DFT results

outward migration of N at the C54-phase TiSi$_{2}$(131) surface with mixed Si/Ti termination, axes a < b < c, the most weakly bound atom of an adsorbed layer of 5.4 N atoms/nm² (4 per cell), with the others left on the surface, from its most stable site 2.15 to 4.3 Å deep to that up to 2.15 Å deep; BEEF-vdW on rescaled rev-vdW-DF2 geometries (remark: not checked against measurements); overall ΔE‡ (no ZPE correction): 1.29 eV
amorphous oxide of Ga and Zn in the atomic ratio 1:1, H atom (neighbours Ga at 1.63 Å (which has 3 O), Zn at 1.97 Å (3 O); nearest O at 2.82 and 2.82 Å) at an O vacancy holding two H (charge 0; as two H on metals; the missing O was bonded to 2 Ga and 1 Zn; nearest metals Ga at 1.8 Å, Zn at 2.0 Å, Zn at 3.0 Å, Zn at 3.1 Å and Ga at 3.2 Å); HSE06 on r2SCAN geometries (remark: such values missed their lab check, which had only other elements; a learned potential made the glass; includes a lasting rearrangement of the glass); ²H quadrupolar coupling constant (C_Q): 0.070 MHz; electric-field-gradient (EFG) asymmetry η: 0.16